r2SCAN run on Ac(SeO4)Cl (space group C2/m) finished: density of states effective mass for electrons = 0.86 m₀, effective density of states at the conduction band edge at 300 K = 2e+19 cm⁻³, energy separation to the next conduction band = 0.66 eV, hole effective mass = 2.2 m₀, m*_DOS,h = 10 m₀, hole effective density of states (Nv) at 300 K = 8.1e+20 cm⁻³
r2SCAN run on BaB12H12 (space group P31c) finished: density of states effective mass for electrons = 0.85 m₀, effective density of states at the conduction band edge at 300 K = 2e+19 cm⁻³, energy separation to the next conduction band = 0.06 eV, hole effective mass = 10 m₀, m*_DOS,h = 19 m₀, hole effective density of states (Nv) at 300 K = 2.1e+21 cm⁻³
r2SCAN+rVV10 run on LiTlSe2 (space group I-42d) finished: density of states effective mass for electrons = 0.22 m₀, effective density of states at the conduction band edge at 300 K = 2.5e+18 cm⁻³, energy separation to the next conduction band = 1.19 eV, hole effective mass = 0.89 m₀, m*_DOS,h = 1.7 m₀, hole effective density of states (Nv) at 300 K = 5.8e+19 cm⁻³
r2SCAN run on AgSbS2 (space group Fdd2) finished: density of states effective mass for electrons = 1.8 m₀, effective density of states at the conduction band edge at 300 K = 5.9e+19 cm⁻³, energy separation to the next conduction band = 0.00 eV, hole effective mass = 0.25 m₀, m*_DOS,h = 0.37 m₀, hole effective density of states (Nv) at 300 K = 5.7e+18 cm⁻³